We ran DFT (r2SCAN) on Cr2TaNbO8 (chromium tantalum niobium oxide) in C222, orthorhombic (remark: doubtful: it includes the strain energy of another functional's geometry) and found that its CrNbO4–CrTaO4 mixing energy (I-4m2 endmembers as reference) is 0.272 meV/atom.